* α-cristobalite SiO2(101) slab terminated with NH2 at 4.9 groups/nm², inhibitor layer of butanethiol (bound by BuSH + NH2* → C4H9S* + NH3), A = 1.63 nm² per cell: ωB97M-V//r2SCAN+rVV10 (remark: r2SCAN+rVV10 missed its lab check on layers' densities and losses; the slab has a lower form; this layer may not form) reaction energy per added molecule from 3.7 to 4.3 per nm² -0.26 eV, reaction energy per added molecule from 4.3 to 4.9 per nm² -0.35 eV